{"compound": "low-density amorphous structure of InGaZnO4 at 5.24 grams per cubic centimetre", "system": "O atom (bonded to 2 In and 2 Zn; 3.41 Å from the defect) at interstitial H (charge -1; as a hydroxyl; nearest metals Zn at 2.5 Å, In at 2.7 Å, In at 2.7 Å, Zn at 3.1 Å and In at 3.3 Å)", "method": "r2SCAN meta-GGA", "remark": "not checked against measurements; a learned potential made the glass; it may ionize in a larger cell; metals trap two of the electrons, and in HSE06 such forms are almost never as stable as charge +1; includes a lasting rearrangement of the glass; without the cell's charged background, about 0.2 eV higher per unit of positive charge; with the core hole its sign may differ", "initial-state chemical shift of the O 1s binding energy from its mean in the defect-free film [eV]": 0.21, "initial-state O 1s core-level binding energy shift relative to the same atom in the defect-free structure [eV]": -0.14}